Simulation summary

Calculations on the reaction Rh(cod)(Cp)* → Rh(Cp)* + cod* on Rh(211) precovered with 1.1 (Cp) per nm² (1.78 nm² cell, cod: 1,5-cyclooctadiene) with r2SCAN+rVV10//rev-vdW-DF2 (remark: the same calculation in rev-vdW-DF2 missed its lab check on clean surfaces' barriers; an adsorbate's ring lies on the surface, and has nearly left its metal; DFT didn't follow the whole path; the slab's lower magnetic state isn't used) yield an activation energy from the adsorbed reactant of 0.71 eV.
Calculations on polar orthorhombic (Pca21) ZrO2 with In on 6.25% of the cation sites and compensating vacancies on 1.56% of the O sites ((001) film at 0% biaxial strain, one quasi-random Zr30In2O63 cell, uniform polarization reversal through the tetragonal structure) with r2SCAN+rVV10 (remark: not checked against measurements) yield a barrier height for polarization switching of 31.8 meV per formula unit, an energy of the switched state relative to the initial state, with the dopant sites unchanged of 0.7 meV per formula unit and a P_sp (half the switching charge along c) of 49.5 μC/cm2.
Calculations on a fluorine–chlorine defect pair (Fᵢ–Cl_O) in monoclinic zirconia in #14 (charge -1, spin 1/2, on the O site with 3 Zr at a mean 2.09 Å, about C1 symmetry, nucleus: Zr with 7 O at 2.06 to 2.28 Å, 3.16 Å from the atom with the most spin) with PBEsol on HSE06 geometries (remark: hardly checked against measurements for such a metal; much of the isotropic part may be the PAW potential's error; the isotropic part is numerically unsure by about 3 MHz; the orbital term is left out, and may be large; the isotropic part lacks core polarization) yield a ⁹¹Zr Fermi contact term A_iso of 17.8 MHz.
With RPBE, we obtain for a vacancy–carbon defect pair (V_S–C_S) in 2H-molybdenum disulfide (2H polytype, at the measured lattice, charge 0, C3v symmetry, local vibrational mode: the 2nd highest of 2) a wave number within the harmonic approximation of 538 cm-1.
Calculations on the gas-phase dissociative electron attachment e⁻ + ZrCl3(dmae) → ZrCl2(dmae)⁻ + Cl (dmae: 2-dimethylaminoethoxo) with PBE0-D3(BJ)//ωB97X-D3(BJ) (remark: not checked against measurements) yield an E_th (thermochemical, 0 K) of 4.46 eV.
With r2SCAN+rVV10, we obtain for polar orthorhombic (Pca21) Hf0.5Zr0.5O2 with uncompensated vacancies on 3.12% of the O sites ((111) film at 0% biaxial strain, one quasi-random Hf16Zr16O62 cell, uniform polarization reversal through the tetragonal structure) a mean anion–cation relative displacement of 0.612 Å and an effective charge per anion over the polarization reversal path of -1.96 e.
With r2SCAN+rVV10 on rev-vdW-DF2 geometries, we obtain for an ordered monolayer of the phosphonic acid C11H26NO3P (R-PO(OH)2 → RPO3H* + ½ H2, R = 11-aminoundecyl) on adsorbate-free NiAl(110) (molecules packed at 3.46 per nm², 2 to a cell) (remark: this kind of calculation missed its lab check; such changes were mostly too negative) a change in work function after coating (Δφ) of -1.97 eV.
With HSE06 on r2SCAN geometries, we obtain for an O atom (bonded to 1 In, 1 Ga and 1 Zn; to 2 In, 1 Ga and 1 Zn without the defect; 3.69 Å from the defect) at an O vacancy holding two H (charge 0; as two H on metals; the missing O was bonded to 2 In and 2 Zn; nearest metals Zn at 1.8 Å, In at 2.2 Å, In at 2.4 Å, Zn at 2.6 Å and Ga at 3.3 Å) in amorphous indium gallium zinc oxide with an atomic ratio of In:Ga:Zn = 1:1:2 (remark: such values missed their lab check; a learned potential made the glass) a C_Q (e²qQ/h) of ¹⁷O of 3.79 MHz.
Calculations on MoCl₅ on the 2×1 Ge(100) surface, each dimer half OH- and half H-terminated, with the OH ends all on one side of the row (molecular adsorption, coverage 0.78 nm⁻²) with RPBE-D3//r2SCAN+rVV10 (remark: not checked against measurements; a bond of the surface opens) yield an adsorption energy, negative when adsorption is favourable of -1.68 eV.
With r2SCAN+rVV10 on rescaled rev-vdW-DF2 geometries, we obtain for Mg in place of one Mo atom 1.7 Å below the Si-terminated hexagonal MoSi2(10-11) surface (Mg relaxes off the site) (remark: the same calculation in rev-vdW-DF2 missed its lab check on pure metals) a substitution energy of Mg for Mo relative to bulk Mg and bulk Mo of 1.53 eV and an E_seg (vs. equivalent site 4.6 Å deep, negative when this site is preferred) of -1.30 eV.
With r2SCAN on rescaled PBEsol geometries, we obtain for a substrate-free layer, 0.79 nm thick, parallel to the (0001) plane of cobalt in #194 (4-atomic-layer slab, ordered F adsorption on the top side at a coverage of 9.6 × 10¹⁴ atoms/cm², conduction along [11̄00] at 300 K) (remark: not checked against measurements; a lower magnetic state may have been missed) a ballistic-limit G/W of 9.21 G₀/nm, a Sharvin conductance per unit cross section G_Sh/A of 0.893 ×10¹⁵ S/m², an area-normalized ballistic conductance relative to bulk of 0.868, a relative conductivity σ/σ_bulk (constant-τ approximation, same τ for both) of 0.927, a percentage of ballistic conductance carried by majority-spin electrons of 52 % and a ballistic conductance normalized to the clean-film value in the same crystallographic direction of 0.891.
With hybrid DFT (HSE06), we obtain for an O atom (bonded to 1 Ga at 1.82 Å, 1 Zn at 1.98 Å and 1 In at 2.05 Å; 2.1 Å from the defect's centre; 1.8 Å into the amorphous InGaZnO4 from the interface) at a Ga vacancy with added H (charge -2; 1.1 Å into the amorphous InGaZnO4 from the interface) in a stack of amorphous SiO2 on amorphous InGaZnO4 (model 2) (remark: one small model of the interface; includes a wider rearrangement of the stack; atoms move off their sites) an IAO partial charge on O in the ground state of -0.97 e.
With RPBE on r2SCAN geometries, we obtain for Y_W in a-W₂C (averaged over the different sites) (remark: not checked against measurements; a learned potential made the glass; some hops end in hardly any well; sites were chosen for an easy hop of the host's atom) an energy barrier for hopping into an adjacent W vacancy of 0.27 eV and an excess activation energy of vacancy-mediated hopping over W's own (hop barrier difference less vacancy binding) of -1.37 eV.
With DFT (r2SCAN), we obtain for an O atom (bonded to 1 In and 2 Ga; 3.75 Å from the defect) at interstitial H (charge +1; as a hydroxyl; nearest metals Ga at 2.4 Å, In at 2.5 Å, In at 2.5 Å, Zn at 2.7 Å and Ga at 2.9 Å) in amorphous indium gallium zinc oxide with an atomic ratio of In:Ga:Zn = 1:3:2 (remark: not checked against measurements; a learned potential made the glass; without the cell's charged background, about 0.2 eV higher per unit of positive charge; with the core hole its sign may differ) an O 1s binding energy shift in the initial-state approximation, relative to the O mean in the pristine film of 0.25 eV and a change in the atom's initial-state O 1s binding energy on introducing the defect of -0.06 eV.
Calculations on a free-standing β-Ga₂O₃ (2̄01) slab (C2/m phase) with 6 cation layers (2 O added as peroxide to each face per 45 Å² cell, 2×1, Miller indices referred to a 12.2 × 3.0 × 5.8 Å cell) with r2SCAN+rVV10 (remark: the same calculation in HSE06 missed its lab check; the k-mesh can miss a band edge) yield an average bulk-referenced IP of the two surfaces of 9.77 eV.
With DFT-PBEsol, we obtain for Hf₀.₅Zr₀.₅O₂:(Al,H) in the polar Pca2₁ phase, 6.25% cation-site Al and 3.12% anion-site H (zero external stress, random alloy modelled by one Hf₁₅Zr₁₅Al₂O₆₂H₂ SQS) (remark: not checked against measurements) a calculated energy gap (counting any defect levels) of 3.90 eV.
Calculations on the etch step (*C)3Si• + CH3Cl(g) → (*C)3SiCl + CH3(g) (the dangling bond taking Cl from CH3Cl) on 4H-SiC(0001), with one H on each top Si atom (0.98 nm² cell) with transition-state theory on RPBE//r2SCAN+rVV10 (remark: r2SCAN+rVV10 missed its lab check on barriers; on the hexagonally stacked one of this polytype's two terraces; semilocal DFT tends to lower or remove radicals' barriers) yield a log₁₀ of the barrier-crossing rate (s⁻¹ per free site) from the gas phase at 25 °C and 1 Torr of -2.4, a log₁₀ of the barrier-crossing rate (s⁻¹ per free site) from the gas phase at 250 °C and 1 Torr of 0.1 and a log₁₀ of the barrier-crossing rate (s⁻¹ per free site) from the gas phase at 600 °C and 1 Torr of 1.6.
With DFT (r2SCAN), we obtain for ZnO (P63mc) with Ta on 1.39% of the Zn sites (5.9×10²⁰ cm⁻³) (periodic array of neutral dopants, at the undoped r2SCAN lattice, site symmetry 3m, no spin-orbit coupling) (remark: not checked against measurements; another form is close in energy, and other methods may prefer it) a Fermi level position above the conduction band edge of the undoped host in the rigid-band approximation (RBA) at the same electron count of 0.869 eV and a D(E_F) for rigid bands of the pure host at matched electron density of 1.4e+21 per eV per cm³.
With DD-PBE0 on HSE06 geometries, we obtain for a vacancy–sulfur defect pair (V_Al–S_N) in wurtzite aluminum nitride (charge -1, spin 1/2, about C1 symmetry, nucleus: Al with 4 N at 1.87 to 1.90 Å, 1.87 Å from the atom with the most spin) (remark: the isotropic part lacks core polarization) a ²⁷Al Fermi contact coupling A_iso of -29.1 MHz and a ²⁷Al dipolar hyperfine coupling b (A_∥ = a_iso + 2b) of 1.32 MHz.
Calculations on Zr on In's site next to interstitial O in bixbyite In2O3 in Ia-3 (charge -1, on the In site with 6 O at 2.13 to 2.23 Å, atom: In with 7 O at 2.14 to 2.58 Å, 2.1 Å from the defect) with r2SCAN ΔSCF (remark: such values missed their lab check, which had only other elements) yield an In 3d core-level shift relative to the same site in the perfect crystal of -0.55 eV, an In 3d XPS chemical shift vs. the mean of all indium sites in the defect-free crystal of -0.54 eV, an initial-state In 3d binding-energy shift with respect to the corresponding site in the pristine crystal of -0.54 eV and a final-state contribution to the In 3d core-level shift relative to the same site in the perfect crystal of -0.01 eV.
Calculations on O diffusion along the coincidence interface of Ru(0001) with β-Si3N4(0001) (domain-matched at 25:3 surface unit cells, 30° twist, Si₃N₄ carrying strains of 2.6% and 2.6%) with DFT-PBEsol (remark: the same calculation in r2SCAN missed its lab check; an idealized interface) yield a segregation energy, E_seg, with respect to the most stable bulk site in Ru (negative for attraction) of -3.16 eV.
Calculations on Ga_Ti in a-TiSi (averaged over the different sites) with RPBE on r2SCAN geometries (remark: not checked against measurements; a learned potential made the glass; some hops end in hardly any well; some hops differ from the host atom's; only 2 sites gave a value; sites were chosen for an easy hop of the host's atom) yield an excess activation energy of vacancy-mediated hopping over Ti's own (hop barrier difference less vacancy binding) of -0.46 eV.
Calculations on the sublimation Y2(OtBu)2(C5H5)4(s) → Y2(OtBu)2(C5H5)4(g) (molecular crystal, P21/c symmetry, primitive-cell Z = 2, hypothetical structure with the Er analogue as template) with rev-vdW-DF2 (remark: this method missed its lab check on differences between like compounds) yield a zero-point energy change on sublimation of -2.3 kJ/mol.
Calculations on a Ga atom (bonded to 5 O; 3.73 Å from the defect) at interstitial H (charge -1; as H on metal; nearest metals Ga at 1.6 Å, Zn at 2.7 Å, Ga at 3.1 Å, Ga at 3.2 Å and Zn at 3.3 Å) in amorphous indium gallium zinc oxide with an atomic ratio of In:Ga:Zn = 1:4:1 with HSE06 on r2SCAN geometries (remark: such values missed their lab check; a learned potential made the glass; usually not the lowest form at this charge) yield a ⁷¹Ga quadrupole coupling constant (C_Q) of 16.8 MHz.
Calculations on the reaction Si-H* + TaF5 → Si-TaF4* + HF (ligand exchange on a hydrogen-ended surface) on H:Si(100)-2×1 with both atoms of every dimer singly terminated (simulation cell of area 1.18 nm²) with r2SCAN+rVV10 yield a length of the new tantalum–silicon bond in the reaction product of 2.59 Å.
Calculations on gallium-site tantalum in cubic gallium phosphide (q = 0, S = 1, ~T_d) with r2SCAN on HSE06 geometries yield a net spin magnetization summed over all Ga sites of 0.33 electrons, a net spin magnetization summed over all P sites of 0.34 electrons and a net spin magnetization summed over all Ta sites of 1.32 electrons.
With r2SCAN+rVV10, we obtain for one Kr atom in GeS₂ (amorphous) (transition state with closest guest–host pair Kr···S at 3.22 Å, in one cell's bottleneck centred 1.94 Å from the nearest atom of the glass without the guest) (remark: a learned potential made the glass) a guest harm. vib. freq. (highest, glass fixed) of 110 cm-1 and a 2nd highest harmonic frequency of the guest (host atoms fixed) of 80 cm-1.
With PBEsol on HSE06 geometries, we obtain for a copper–nitrogen defect pair (Cuᵢ–N_O) in alpha-alumina in #167 (charge -1, spin 1/2, about C1 symmetry, nucleus: O with 4 Al at 1.85 to 2.08 Å, 2.08 Å from the atom with the most spin) (remark: this charge is never the stable one) a Fermi contact hyperfine coupling a_iso of ¹⁷O of -158 MHz, an A_dip(¹⁷O) (A∥ = A_iso + 2A_dip) of -12.2 MHz and a local spin population from Voronoi analysis of 0.094 electrons.
With HSE06 on r2SCAN+rVV10 geometries, we obtain for a bilayer of MoSiGeN4 (N-Ge-N-Mo-N-Si-N from the bottom) on WSi2N4 in AbBcBbA BcCaCcB stacking (stacking listed bottom to top, anions in uppercase, layers strained to a common in-plane lattice constant) (remark: not checked against measurements) a Γ-point valence band edge referenced to the upper vacuum level of -4.745 eV, a layer-resolved VBM weight (layer 1, numbered bottom to top) of 99 %, a layer-resolved VBM weight (layer 2, numbered bottom to top) of 1 %, a CB edge position (K point) vs. top vacuum level of -3.635 eV, a layer-resolved CBM weight (layer 1, numbered bottom to top) of 0.00 % and a layer-resolved CBM weight (layer 2, numbered bottom to top) of 100 %.
Calculations on a titanium–aluminum defect pair (Ti_Hf–Al_Zr) in ordered Hf₀.₅Zr₀.₅O₂ in #7 (polar orthorhombic phase, Hf and Zr in alternate (001) planes, charge 0, spin 1/2, about C1 symmetry, nucleus: O with 1 Ti at 1.96 Å and 2 Zr at 2.03 to 2.28 Å, 2.7 Å from the atom with the most spin) with hybrid DFT (HSE06) (remark: a lower, rearranged state exists) yield a ¹⁷O HFC principal value A_ii (lowest in magnitude) of -0.10 MHz, a ¹⁷O principal hyperfine coupling constant (middle by magnitude) of -0.21 MHz, a ¹⁷O HFC principal value A_ii (greatest in magnitude) of -22.3 MHz and a core spin-polarisation contribution to A_iso(¹⁷O) of 6.16 MHz.
With HSE06 on r2SCAN geometries, we obtain for an In atom (neighbours O at 2.13, 2.14, 2.19 and 2.22 Å; nearest metal Zn at 3.23 Å; 2.28 Å from the defect) with the most spin in its sphere at an O vacancy holding one H (charge 0; as H on metal; the missing O was bonded to 3 In and 1 Zn; nearest metals Zn at 2.3 Å, In at 2.3 Å, In at 2.3 Å, In at 2.6 Å and In at 3.0 Å) in amorphous indium gallium zinc oxide with an atomic ratio of In:Ga:Zn = 1:3:6 (remark: a learned potential made the glass; it may ionize in a larger cell; this form is never the stable one in HSE06) a s-orbital spin population in the atom's PAW sphere of 0.186 electrons, a l = 1 projected spin population in the atom's PAW augmentation sphere of 0.031 electrons and a spin-up minus spin-down d occupation in the atom's PAW sphere of 0.005 electrons.
With hybrid DFT (HSE06), we obtain for an O vacancy with added NH near the interface of amorphous HfO2 on amorphous In2O3 (1.3 Å into the amorphous In2O3 from interface 1) (remark: one site in one model; shallow levels aren't counted; the passivant doesn't stay bonded at the defect; the defect moves or rebonds away from this site; includes a wider rearrangement of the stack; a more oxidized form may be more stable; its depth differs with its charge) a stable charge state at the VBM of amorphous In₂O₃ of 6 e and a stable charge state at the CBM of amorphous In₂O₃ of 5 e.